Simulation summary

Within r2SCAN, a nearest-neighbor P_N–V_N pair in wurtzite gallium nitride [P6_3mc] (charge +1, C1 symmetry, local vibrational mode: the 3rd highest of 3, mainly a stretch of Ga-P, in a phonon gap) (remark: its lab check passed, but had no case like this) is found to have a harm. freq. of 449 cm⁻¹. A Cl atom (bonded to Si, and to Mo of the surface; one of 2 alike) of intact adsorbed SiCl2 on clean Mo(110) (adsorption density 0.89 nm⁻²) was studied in r2SCAN on r2SCAN+rVV10 geometries (remark: at best metastable, as a reacted form is lower), where its ground-state QTAIM charge of Cl equals -0.72 e, its q_Bader(Cl) with the core hole (hole charge included) equals -0.12 e, its number of electrons gained by the adsorbate on core-hole formation from Bader analysis, which overestimates the charge transfer equals 0.66 and its range of initial-state Cl 2p3/2 core-level shifts among like atoms (max − min) equals 0.29 eV. the reaction Ir(CH2CHCHCH2)(Cp)* + O* → Ir(Cp)* + CH2CHCH(CH2)O* on Ir(100) was studied in rev-vdW-DF2 (remark: this method puts whole depositions too far uphill), where its reaction energy at infinite separation of the adsorbed species equals -3.72 eV. An O atom (bonded to 2 In, 1 Ga and 1 Zn; 3.75 Å from the defect) at interstitial H (charge +1; as a hydroxyl; nearest metals Zn at 2.5 Å, In at 2.7 Å, Zn at 2.7 Å, In at 2.8 Å and In at 3.5 Å) in amorphous In-Ga-Zn-O (In:Ga:Zn = 2:1:2) was studied in LAK on r2SCAN geometries (remark: such values missed their lab check; a learned potential made the glass; includes a lasting rearrangement of the glass), where its ¹⁷O C_Q equals 1.60 MHz. wurtzite Al0.67Sc0.33N with 8.33% Ca and 8.33% Ti on the cation sublattice (relaxed lattice parameters and positions (zero stress), one Al24Sc16Ti4Ca4N48 SQS, no configurational averaging) was studied in LDA (remark: the same calculation in r2SCAN+rVV10 missed its lab check; functionals disagree widely), where its thickness coupling coefficient kt² equals 49.1 %. Interstitial Pd in Ti3SiC2 [P63/mmc] was studied in r2SCAN (remark: not checked against measurements), where its solution energy of Pd relative to bulk Pd equals 0.38 eV. the 2nd TS for Ge-Si cleavage with NH2O⁻(aq) as the etching species and the Ge(SiH3)3-SiH3 cluster standing in for SiGe (3 further explicit waters, etchant at 1 mol/L, direct path with no adduct; at this point: Ge-O forms and H transfer) was studied in B3LYP-D4/C-PCM, where its germanium–silicon separation along the bond to the leaving group equals 4.643 Å, its imaginary frequency (absolute value) equals 1178 cm⁻¹, its forming Ge–O bond distance equals 2.563 Å and its angle between the incoming and leaving groups at the reaction center equals 39 deg. Within HSE06, Lu on Hf's site next to Sn on Hf's site in monoclinic HfO2 [P21/c] (charge +1, spin 1, about C1 symmetry, nucleus: O with 3 Hf at 2.14 to 2.21 Å and 1 O at 2.26 Å, 4.52 Å from the atom with the most spin) is found to have a ¹⁷O isotropic hyperfine coupling constant of -27.7 MHz, a ¹⁷O anisotropic HFCC A_aniso (A∥ = A_iso + 2A_aniso) of -47.6 MHz, an electric quadrupole interaction constant eQV_zz/h of O-17 of -9.89 MHz, an EFG asymmetry (V_xx − V_yy)/V_zz of 0.10, a Voronoi spin population of the atom of 0.596 electrons and a s-orbital spin population in the atom's PAW sphere of 0.011 electrons. Within spin-polarized r2SCAN+rVV10 on geometries relaxed without spin, a shorted FeCAP made of (001)-oriented Pca21 Hf0.5Zr0.5O2 and (111)-oriented, titanium-terminated TiN electrodes (8 cation planes thick, ordered alloy, rock-salt TiN strained to fit the film, single domain, polarization counted from cubic fluorite, with Sn in place of all the outermost cations at its top interface, at the bottom electrode) (remark: the same calculation in r2SCAN+rVV10 missed its lab check; an interface reacted; includes any change in the interface's bonding) is found to have a change in electron Schottky barrier height on polarization reversal (P away from minus toward the electrode) of 0.37 eV. Within optB88-vdW//rev-vdW-DF2, the Si2Cl6* → 2 SiCl3* step on MoSi2(112) (tetragonal, Si-terminated) at an Cl precoverage of 6.5 atoms per nm² (simulation cell of 1.24 nm² in the surface plane) (remark: the same calculation in rev-vdW-DF2 missed its lab check on clean surfaces' barriers; the surface itself rearranges; the layer rearranges into a higher form than its reference, and a lower one may exist; may include a further rebuilding of the surface; a lower path, on which other bonds change too, may exist) is found to have a forward activation barrier from the adsorbed reactant of 3.61 eV and a transition-state energy referenced to the vapour-phase reactant of 2.89 eV. Within r2SCAN, a nearest-neighbor As_Si–N_i pair in 4H-silicon carbide [P6_3mc] (4H polytype, charge 0, C1 symmetry, atom: the defect's N, with 1 C and 3 Si as neighbours) is found to have a highest local vibrational mode (LVM) frequency with only this atom allowed to move of 1109 cm⁻¹, an Einstein-oscillator wavenumber ν̃_E for one atom vibrating along its second-stiffest axis in an otherwise rigid lattice of 673 cm⁻¹ and an Einstein wavenumber along the softest principal axis (all other atoms fixed) of 359 cm⁻¹. A C atom (bonded to 2 H and 2 C) of intact adsorbed CpH on pristine (010) facet of Pnma NiSi (smallest lattice constant b) (adsorption density 0.89 nm⁻²) was studied in r2SCAN ΔSCF on r2SCAN+rVV10 geometries (remark: its lab check passed, but had no case like this; the thin slab distorts; the surface is metastable, as it has a lower form), where its C 1s core-level binding energy relative to E_F (calibrated against one experimental peak) equals 284.46 eV. Within RPBE//rev-vdW-DF2, H_ad on the Al-terminated Al3Ti(110) slab already carrying 10.0 Cl adatoms per nm² (simulation cell of 1.4 nm² in the surface plane) (remark: the same calculation in rev-vdW-DF2 missed its lab check on clean surfaces; the surface itself rearranges; an adsorbed state may be short-lived; the layer has a lower arrangement that the search missed; may include a further rebuilding of the surface) is found to have an E_form (ref. H2(g)) of -0.25 eV and a change in adsorption energy relative to the clean surface (positive = weaker binding) of -0.26 eV. Within optB86b-vdW on r2SCAN geometries, Nb_Ta in Ta2AlC (tantalum aluminum carbide) [P6_3/mmc] (remark: not checked against measurements) is found to have a heat of solution of niobium (references: bulk Nb and bulk Ta) of -0.04 eV. Within optB88-vdW on rev-vdW-DF2 geometries, an ordered monolayer of the carboxylic acid C13H26O2 (R-COOH → RCOO* + ½ H2, R = dodecyl) on bare CoSi2(111), ending in a Si-Co-Si trilayer (remark: not checked against measurements; a small difference, which magnifies errors; at one density or more, includes a rearrangement of the surface) is found to have a differential reaction energy per molecule from 4.10 to 5.47 molecules/nm² (negative = favorable) of 1.2 eV. A free-standing (0001) slab, 2.99 nm thick, of intermetallic Cu2Al3 [P-3m1] (30 atomic layers thick, terminated on each side by Al 0.95 Å above the next Cu plane before relaxation, current in the [1-100] direction at 300 K) was studied in r2SCAN (remark: not checked against measurements; magnetic here, unlike the bulk, perhaps spuriously; another spin state competes), where its ballistic-limit G/W (chemical potential shift Δμ = -0.2 eV) equals 22.1 G₀/nm, its ballistic-limit G/W (chemical potential shift Δμ = -0.1 eV) equals 21.9 G₀/nm, its ballistic-limit G/W (chemical potential shift Δμ = +0.1 eV) equals 19.9 G₀/nm and its ballistic-limit G/W (chemical potential shift Δμ = +0.2 eV) equals 19.1 G₀/nm. the reaction AlBr* → Al* + Br* on Al-terminated D023-ZrAl3(110) was studied in RPBE//rev-vdW-DF2 (remark: this method puts whole depositions too far uphill), where its reaction energy at infinite separation of the adsorbed species equals -0.30 eV. amorphous Ta39Al14N47 with one Ta atom replaced by Sn (mean across local environments, one per site) was studied in RPBE on r2SCAN geometries (remark: not checked against measurements; a learned potential made the glass), where its substitutional formation energy referenced to bulk Sn and bulk Ta equals 2.85 eV. scandium trialuminide (Al3Sc) [Pm-3m] (L1₂, (001) plane, [100] shear direction, other stresses zero) was studied in RPBE (remark: past the first instability in r2SCAN), where its true stress in shear at 24.5% strain equals 8.90 GPa, its true stress in shear at 28% strain equals 9.37 GPa and its true stress in shear at 29.8% strain equals 9.37 GPa. Cr_Ta in Aurivillius-phase strontium bismuth tantalate [Cmc2_1] (under the most favourable growth conditions for the dopant, Δμ_Cr = -4.07 eV and Δμ_Ta = -7.97 eV relative to the elemental phases) was studied in r2SCAN with HSE06 band edges (remark: not checked against measurements), where its defect formation energy of the +1 charge state for E_F at the valence band edge equals -0.02 eV, its defect formation energy of the 0 charge state for E_F at the valence band edge equals 1.20 eV, its defect formation energy of the -1 charge state for E_F at the valence band edge equals 2.98 eV and its defect formation energy of the -2 charge state for E_F at the valence band edge equals 4.97 eV. Within HISS, Ag_Al in w-aluminum nitride (total spin moment of 2 μB in the 0 charge state and 1 μB in the -1 charge state) (remark: such values missed their lab check) is found to have a vertical emission energy for radiative capture of an electron by the defect in charge state 0 of 3.98 eV, an E_opt (vertical), electron photoionization to the conduction band from charge -1 of 5.11 eV, an E_em^vert (h⁺ capture, initial q = -1) of 1.51 eV and a vertical excitation energy from the VBM to the defect level, initial charge state 0 of 2.64 eV. One H2 molecule in vitreous ZrSiO4 (at one cell's bottleneck, in a ring of 3 Zr, 2 Si and 5 O atoms, centred 1.6 Å from the nearest atom of the undisturbed glass, closest contact H to O 1.98 Å) was studied in r2SCAN+rVV10 (remark: a learned potential made the glass; bonds of the glass change), where its jump distance equals 2.6 Å, its maximum net displacement of a glass atom in the jump over the barrier equals 0.4 Å, its energy barrier for that single jump from its higher-energy side at coarser settings equals 0.27 eV and its single-jump E_a from the more stable side (coarser settings) equals 0.80 eV. gaseous NbCl3(OSiMe3) (name: trichloro(trimethylsiloxo)niobium) was studied in ωB97M-V//ωB97X-D3(BJ) (remark: not checked against measurements), where its electron affinity E(optimized neutral) − E(optimized anion) equals 2.01 eV. The ligand transfer O* + COF2 → O-COF* + F*, which hands F to a top Mg atom (originally bonded to 5 O) on MgO (100) surface, no adsorbates (lateral cell area of 1.41 nm²) was studied in RPBE//r2SCAN+rVV10 (remark: not checked against measurements), where its adsorption energy before reaction (negative if bound) equals -0.49 eV and its reaction energy referenced to the separated reactants equals -0.24 eV. Within PBEsol, the band of the rock of NH2 bonded to two Ru (one mode per cell) at the reacting site before the step NH2* → NH* + H* (earlier: NH2 is adsorbed alone) on clean Ru(0001) (lateral cell size 1.0 nm²) (remark: not checked against measurements) is found to have an integrated IR absorption intensity per cell, polarised along the surface normal of 0.0 km/mol. substitutional N on the O site in amorphous In-Zn-O (In:Zn = 5:1) (O site, d(In–O) = 2.05, 2.09, 2.09 Å in the defect-free cell, E_F = E_CBM, chemical potentials from ½N2 and ½O2) was studied in HSE06 (remark: a learned potential made the glass; not checked against measurements, and a related check on crystals missed; a single hole may be bound too weakly; one site in one model; may include the glass's own relaxation), where its defect formation energy, q = 0 equals 4.59 eV. t-phase (P42/nmc) HfO2 with Ca dopants on 3.12% of cation sites and both compensating (1.56%) and uncompensated (3.12%) vacancies on the O sublattice (relaxed lattice parameters and positions (zero stress), one Hf31CaO61 SQS, no configurational averaging) was studied in r2SCAN (remark: not checked against measurements; the tetragonal cell is distorted, and is tetragonal only on average), where its average high-frequency dielectric constant ε_∞ equals 4.98. Within PBE0-D3(BJ) on r2SCAN+rVV10 geometries, the reaction Si-C + HBr → Si-Br + H-C of one molecule with one Si-C bond in hydrogenated amorphous silicon-carbon alloy (a-SiC:H) with 42 at.% H (model composition Si40C44H60) (for one 1.9 Å bond chosen for a low-energy transition state, attacked Si bonded to 4 C, leaving C bonded to 4 Si at 84°, 104° and 136° to that bond) (remark: the glass is a bond-switching model; the molecule is no longer intact at the start) is found to have a calculated zone-center band gap of the supercell with the intact molecule next to the reaction site of 4.49 eV. Within HSE06 on r2SCAN geometries, an O atom (bonded to 3 Ga at 1.87 to 1.93 Å) (the lower in coupling of 2 such) in amorphous Ga-Zn oxide (Ga:Zn = 2:1) (defect-free, quenched sample 6) (remark: such values missed their lab check; a learned potential made the glass) is found to have a ¹⁷O C_Q of 6.17 MHz. the aqueous oxidation of the Si-Si bond of Si(SiH3)F2-SiH3 (a cluster model of silicon) by HO2⁻ (2 further explicit waters, etchant at 1 mol/L, an alternative to the lowest path found, multistep oxidation) was studied in PBE0-D3(BJ)/SMD//B3LYP-D4 (remark: this method missed its lab check; rough, as a constrained structure stands in for a saddle), where its Δ‡G at 25 °C (greatest increase from the reactants or any preceding local minimum) equals 36.8 kJ mol⁻¹. Within LAK on r2SCAN geometries, an O atom (bonded to 4 Zn; 3.71 Å from the defect) at interstitial H (charge +1; as a hydroxyl; nearest metals Zn at 2.4 Å, Zn at 2.6 Å, Zn at 3.1 Å, Ga at 3.1 Å and Zn at 3.1 Å) in amorphous Ga-Zn-O with Ga:Zn = 1:5 (remark: such values missed their lab check; a learned potential made the glass) is found to have a ¹⁷O C_Q of -1.56 MHz. diffusion of the pair of substitutional P and a vacancy on Si sites along the (113) twin boundary in C54 TiSi2 (conventional cell with a the shortest and c the longest edge) was studied in r2SCAN (remark: not checked against measurements), where its migration barrier along [1-10] equals 1.30 eV, its minimum migration barrier over directions, relative to the bulk value equals 0.68 eV and its migration barrier in the easiest direction minus the bulk's, plus the segregation energy equals -1.08 eV.